LaMgAl3O7 [Cmm2, #35] by r2SCAN meta-GGA → volume 12.4 Å^3/atom
K8Pb3HgCl16 [C2/m, #12] by r2SCAN meta-GGA → r2SCAN electronic dielectric constant 2.90
Zn3Te2Se [Cc, #9], N_i by r2SCAN+rVV10 → N binding energy (one added atom) -3.24 eV, excess volume of the cell with one added N atom over the pristine cell 9.4 Å3, ΔM_tot of the cell on adding one N atom 1 μ_B
LiPd2Bi2 [P-6m2, #187] by r2SCAN meta-GGA → density ρ 10.66 g/cm³, E_hull (compound itself excluded from the hull) 91 meV/atom, cohesive energy of the solid 3.17 eV per atom, Fermi-level density of states 0.41 per eV per atom
Gd(OH)2Cl [P21/m, #11] by r2SCAN+U ΔSCF → Stokes shift ΔS for Ce³⁺ ions 0.62 eV
Zn2Fe3CrO8 [R-3m, #166] by r2SCAN+U → incompressibility 188 GPa
Hf7Ti(CN2)16 [C2] by DD-r2SCANH with spin-orbit coupling → calculated energy band gap 3.80 eV
Ni7MnTa16O48 [C2/m, #12] by r2SCAN+U → incompressibility 208 GPa